Simulation summary

Q: What does r2SCAN on HSE06 geometries give for the B_N defect in boron nitride in F-43m (charge -1, spin 1/2, about C3v symmetry, nucleus: N with 4 B at 1.54 to 1.59 Å, 2.51 Å from the atom with the most spin, mean of 3 alike)?
A: The ¹⁴N quadrupole coupling constant e²qQ/h is -0.20 MHz and the Voronoi atomic spin population ρ is 0.038 electrons.